Calculated properties

crystal & space group & system & theory & result \\
\hline
Tl2PbSnI6 & P4/mmm, No. 123 & - & GGA-PBE & heat of formation -0.6 eV/atom \\
Re4Se5Te3 & P3m1 & - & PBE+D3(BJ) & N(E) within ~0.4 eV of E_F 0.795 states/eV per atom; spin polarization P close to the Fermi level 8.38 %; maximum atom-resolved spin moment 0.396 μB \\
Mg2HfSnO6 & P4/mmm & - & GGA-PBEsol & mass density 5.643 g/cm^3; mean distance to the closest neighbouring atom 2.159 Å; lattice parameter along the a axis 4.033 Å; unit cell dimension c 7.993 Å; ⟨d_NN⟩ (Mg site, 12-fold coordination) 2.843 Å \\
NbWCN & Pmm2, No. 25 & - & GGA-PBEsol & N(E) within ~0.2 eV of E_F 0.119 states/eV per atom \\
ordered FeS0.5Te0.5 & P-6m2, No. 187 & - & GGA-PBE & heat of formation 0.0 eV/atom \\
ZnCd3S4 & P-43m & P-42m order & GGA-PBE & volume per atom 24 Å³ per atom \\
K2GeBr6 & P4/mnc & - & PET-OMat-S (machine-learned potential) & volume per atom 34 Å³ per atom \\
BaAgAs & P6_3/mmc, No. 194 & uniaxially strained by -1.5% along [0001] & TPSS & strain energy 1.072 meV per atom; longitudinal stress in uniaxial tension (+) or compression (−) -0.775 GPa \\